Formula  Space group  System  Functional  Remark  Surface energy σ [J/m^2]
AcTlSe₂(112̄0)  R3̄m, No. 166  6.8 Å thick film  DFT-HSE06  -  0.6
GaAl₃As₂Sb₂(112̄0)  P3m1, No. 156  4.2 Å thick film  MS1  doubtful: it includes the strain energy of another functional's geometry  0.5
MnAu₃(100)  I4/mmm, No. 139  8.0 Å thick film  DFT (LDA)  doubtful: it includes the strain energy of another functional's geometry  1.9
LaNbSi3  P63/mmc  (11-20) surface, 12.4 Å film  DFT-r2SCAN  -  1.7
NpO₂ (neptunia)  Fm3̄m, No. 225  (110) facet, 7.5 Å thick film  DFT-PBEsol  -  1.3
V₃P(100)  I4̄, No. 82  11.6 Å thick film  DFT-PBEsol  -  2.9
RuRh₃Co₂(112̄0)  P3m1, No. 156  7.9 Å thick film  DFT-PBEsol  -  2.9
CdZnSe₂(100)  Pmn2₁, No. 31  8.2 Å thick film  optPBE-vdW  -  0.3
La₃Co₂Si₂N₃(100)  I4/mmm, No. 139  3.8 Å thick film  DFT-HSE06  doubtful: it includes the strain energy of another functional's geometry  1.4
Y₃NiCu₂Al₃(101̄0)  P6̄2m, No. 189  12.0 Å thick film  PET-OMat-S (machine-learned potential)  -  1.3
Rb₂NaIrBr₆(101̄0)  P3̄m1, No. 164  12.7 Å thick film  r²SCAN+SOC  -  0.1
BeHgS₂(100)  Pmn2₁, No. 31  3.7 Å thick film  DFT-PBEsol  -  0.3
Ag₃Cu₄(100)  I4/mmm, No. 139  5.7 Å thick film  DFT-r2SCAN  -  1.4
Y3ScAg2  P4/mmm  (101) surface, 13.6 Å film  r²SCAN+D3(BJ)-ATM  -  1.3
SrMg2Zn2  I4/mmm  (100) surface, 11.0 Å film  DFT-PBEsol  -  0.8
Sn₂Ge₃S₂Se₃(010)  Cm, No. 8  7.9 Å thick film  MACE-MPA-0 (machine-learned potential)  -  0.1